Q: What does HSE06 give for substitutional N on the Si site at the Ti5Si3(10-11)/Si(001) interface (sheet concentration of 1.69×10¹⁴ atoms/cm²) (remark: another sort of site lies lower; an idealized interface; the same calculation in r2SCAN failed its lab check)?
A: The electron barrier is 0.20 eV and the hole barrier is 0.95 eV.

Task: estimate the r2SCAN result for Cl interstitial at the TiSi(010)/Si(110) interface (sheet concentration of 1.59×10¹⁴ atoms/cm²) (remark: another sort of site lies lower; the contact is strongly strained; a lone dopant may differ; an idealized interface; this method failed its lab check).
Answer: energy relative to the main interface site (as an interstitial, in the interior of Si) 2.05 eV, energy relative to the main interface site (as an interstitial, in the interface) 0.00 eV, energy relative to the main interface site (in place of Si, in the first atomic layer of Si) -1.03 eV, energy relative to the main interface site (as an interstitial, in the interior of TiSi) 4.15 eV and energy relative to the main interface site (in place of Si, in the interior of TiSi) 1.88 eV

Task: estimate the r²SCAN with HSE06 band edges result for CoIn2 on β-Ga2O3(100) (remark: this method failed its lab check).
Answer: electron barrier 0.33 eV and hole barrier 3.85 eV

Q: What does r²SCAN+rVV10 give for Ni(001)/LaScO3(001)?
A: The spacing is 1.52 Å.

Q: What does r2SCAN give for crystalline Hf3TaC4 on an a-HfO2 substrate (remark: a learned potential made the glass; this method failed its lab check)?
A: The effective work function is 4.097 eV.

Q: What does r²SCAN+rVV10 give for P6/mmm YCu5(0001) on P-3m1 PtSe2(0001)?
A: The work of separation is 1.54 J/m², the shortest distance across is 2.32 Å and the contact potential is -0.82 eV.

Task: estimate the r²SCAN+rVV10 result for cubic GaSb(100)/orthorhombic BaZnOS(010).
Answer: work of separation 0.53 J/m², shortest distance across 2.42 Å and interface dipole 0.87 eV

Q: What does r²SCAN with hybrid band edges give for amorphous SnSrO3 on GaN (remark: a learned potential made the glass; this method failed a lab check: barrier for electrons)?
A: The electron barrier is 0.093 eV.

Q: What does r²SCAN+rVV10 give for hexagonal Zr(0001)/rhombohedral CdCN2(01-12) (remark: this method failed a lab check: work of separation)?
A: The work of separation is 3.14 J/m².

Q: What does HSE06+SOC give for Al0.1875Ga0.8125As0.625P0.375/GaAsP (18.75% P), strained to GaAs (001)?
A: The electron barrier from the first layer into the second is -0.200 eV, the hole barrier from the first layer into the second is -0.160 eV, the theoretical first layer's gap is 1.820 eV and the theoretical second layer's gap is 1.459 eV.

Task: estimate the r²SCAN+rVV10 result for K(110) on CoSi(110) (FeSi structure).
Answer: work of separation 1.31 J/m², work of adhesion (at most twice the metal's surface energy) 0.26 J/m², contact angle 0 degrees and spacing 1.97 Å

Q: What does r²SCAN+rVV10 with HSE06 band edges give for a bcc Cs(110)/hexagonal MnTe(10-10) stack (remark: this method failed a lab check: a barrier's change between two metals on one substrate)?
A: The electron barrier is 0.26 eV and the hole barrier is 0.80 eV.